First-principles data

crystal  symmetry  theory  result
Hg₂O₅Te  #33  the study of doping limits (r2SCAN, against HSE06's band edges)  n-type doping limit below the conduction-band bottom -0.87 eV; p-type doping limit above the valence-band top 1.45 eV; lower doping limit -0.87 eV
AlCuMg₂Se₄  #121  the study of doping limits (r2SCAN, against HSE06's band edges)  n-type doping limit below the conduction-band bottom 1.01 eV; p-type doping limit above the valence-band top 0.67 eV; lower doping limit 0.67 eV
LaO₄Sb  #14  the study of doping limits (r2SCAN, against HSE06's band edges)  n-type doping limit below the conduction-band bottom -0.21 eV
B₂BiGaO₆  #5  the study of doping limits (r2SCAN, against HSE06's band edges)  n-type doping limit below the conduction-band bottom 1.12 eV